Simulation summary

NiCu<sub>5</sub>Pt<sub>2</sub> (I4/mmm), +2% biaxial strain parallel to (100) | BEEF-vdW | strain energy E<sub>s</sub>: 7.563 meV atom⁻¹ | average in-plane stress (tensile positive): 4.768 GPa